Computed values

crystal & case & theory & remark & result \\
\hline
Cu(CH3N(CH2)CH2CH(CH3)O) adsorbed on Al/Cu-terminated θ-CuAl2(101) & - & r²SCAN+rVV10//rev-vdW-DF2 & the same calculation in rev-vdW-DF2 missed its lab check; the surface itself rearranges & reaction energy of formation from solid copper and the gases CH4, NH3, H2O and H2 3.49 eV \\
one H atom captured in an O vacancy in a-InSiZnO_x (In:Si:Zn = 3:1:2) & mean over sites, EF = E_CBM, vs. ½O2 and ½H2 & HSE06 (relaxed in HSE06) & a learned potential made the glass; not checked against measurements & energy of formation for charge state +1 2.99 eV \\
extra oxygen atom in an interstitial position near the SiO2/SiC(11-20) boundary (4H polytype) & 1.7 Å into the 4H-SiC from interface 2, bonded to 3 Si at charge +2, bonded to 1 C + 1 Si at charge -2, Fermi level at the VBM of 4H-SiC, against O2 molecules & HSE & one site in one model; includes a wider rearrangement of the stack; not checked against measurements & formation energy for a defect charge of -1 1.73 eV; formation energy for a defect charge of -2 4.70 eV \\
Hf(NH3)Cp2 adsorbed on Hf/N-terminated HfN(100) & - & r²SCAN+rVV10//rev-vdW-DF2 & the same calculation in rev-vdW-DF2 missed its lab check; some starts fell apart, so it may be short-lived & E_f (vs. Hf(s), CH4(g), NH3(g), H2(g)) 8.83 eV \\
interstitial H near the interface of HfO2 on Si(001) & 7.9 Å into the Si from interface 2, the lower (001) face of Si against HfO2, bonded to 2 Si at charge +1, bonded to 1 Si at charge -1, Fermi level at the VBM of Si, against H2 molecules & HSE & one site in one model; not checked against measurements & formation energy for a defect charge of +1 0.85 eV; formation energy for a defect charge of 0 1.70 eV \\
vacant O site near the interface of the HfO2/SiO2 stack on the (110) face of Si & 1.9 Å into the amorphous SiO2 from interface 1, the upper (110) face of Si against SiO2, at a site bonded to 2 Si, Fermi level at the VBM of Si, against O2 molecules & HSE & one site in one model; not checked against measurements & formation energy for a defect charge of 0 4.86 eV \\
a-InGaZnO4 (cooled at 3 K/ps) with interstitial O & at a site where it rests at charge 0 as a peroxide ion, with O bonded to In at 2.19 Å, In at 2.22 Å, Zn at 2.26 Å, and O bonded to Ga at 2.10 Å, Zn at 2.11 Å, Fermi level at the conduction band minimum, against ½O2 & HSE & a learned potential made the glass; not checked against measurements, and a related check on crystals missed; a single hole may be bound too weakly; one site in one model & energy of formation for charge state -1 -0.01 eV \\
H_i near the Si3N4/Al0.25Ga0.75N interface, both polar faces of Al0.25Ga0.75N & 0.1 Å into the amorphous Si3N4 from interface 2, the N face, (000-1), of Al0.25Ga0.75N against Si3N4, bonded to 1 N at charge +1, bonded to 1 Si at charge -1, Fermi level at the VBM of Al0.25Ga0.75N, against H2 molecules & HSE & one site in one model; not checked against measurements & formation energy for a defect charge of +1 -3.44 eV; formation energy for a defect charge of -1 2.93 eV \\